Simulation summary

formula, symmetry, method, electron effective mass m* [m_e]
trigonal AlYLa₂O₆, P3m1, WC, 0.60